DFT results

compound & symmetry & experiment & method & result \\
\hline
RbTl2Bi3Te6 & P-3m1 & - & r2SCAN+rVV10 & ρ 7.28 g/cm3; decomposition energy ΔEd (compound minus competing phases) 1 meV per atom; cohesive energy 2.82 eV per atom \\
AgLaMn2O6 & Imma, No. 74 & - & PBE & ρ 6.05 g/cm3; cohesive energy 5.08 eV per atom \\
LiNiFeF6 & C2/m & - & PBE & ρ 3.81 g/cm3; decomposition energy ΔEd (compound minus competing phases) 24 meV per atom; cohesive energy 4.21 eV per atom \\
AlSeCl & Pnnm, No. 58 & AlSeCl (monoclinic, P21/m): density 2.43 g/cm³ & r2SCAN+rVV10 & ρ 3.07 g/cm3; decomposition energy ΔEd (compound minus competing phases) 3 meV per atom; cohesive energy 3.96 eV per atom \\
Zn3CoO4 & Pmn21 & - & r2SCAN & ρ 5.62 g/cm3; decomposition energy ΔEd (compound minus competing phases) 32 meV per atom; cohesive energy 4.06 eV per atom; Fermi-level density of states 0.02 per eV per atom \\
LiMnGeF7 & Pnn2, No. 34 & - & r2SCAN+rVV10 & ρ 3.91 g/cm3; cohesive energy 4.41 eV per atom \\
Fe3VO6 & Pc, No. 7 & - & r2SCAN+U & ρ 5.14 g/cm3; decomposition energy ΔEd (compound minus competing phases) 8 meV per atom \\
CsRbPd2Cl6 & Fm-3m, No. 225 & - & r2SCAN+rVV10 & ρ 4.42 g/cm3; decomposition energy ΔEd (compound minus competing phases) 1 meV per atom; cohesive energy 3.25 eV per atom; Fermi-level density of states 0.25 per eV per atom \\
LiH5TeO6 & P1, No. 1 & - & r2SCAN & ρ 3.56 g/cm3; decomposition energy ΔEd (compound minus competing phases) 28 meV per atom; cohesive energy 3.69 eV per atom \\
KSbSe2 & C2/c, No. 15 & - & optB86b-vdW & ρ 4.11 g/cm3; decomposition energy ΔEd (compound minus competing phases) 8 meV per atom \\
Ni2TiS3 & P63/mmc & - & r2SCAN+rVV10 & ρ 5.10 g/cm3; decomposition energy ΔEd (compound minus competing phases) 66 meV per atom; cohesive energy 4.91 eV per atom; Fermi-level density of states 0.49 per eV per atom \\
K2WCl4 & P4/mmm, No. 123 & - & r2SCAN+U & ρ 3.20 g/cm3; decomposition energy ΔEd (compound minus competing phases) 139 meV per atom \\
Sr2CaSnSe4 & Cmmm & - & r2SCAN & ρ 4.64 g/cm3; decomposition energy ΔEd (compound minus competing phases) 48 meV per atom; cohesive energy 4.22 eV per atom \\
Tl3ScF6 & P4/mnc & - & r2SCAN & ρ 6.78 g/cm3; decomposition energy ΔEd (compound minus competing phases) 11 meV per atom; cohesive energy 4.41 eV per atom \\
MgCo2Ga5 & Pnnm, No. 58 & - & PBE & ρ 6.32 g/cm3; decomposition energy ΔEd (compound minus competing phases) -11 meV per atom; cohesive energy 3.36 eV per atom; Fermi-level density of states 0.45 per eV per atom \\
CsSr2Cr2F11 & I4/mmm, No. 139 & - & r2SCAN+U & ρ 4.08 g/cm3; decomposition energy ΔEd (compound minus competing phases) 2 meV per atom \\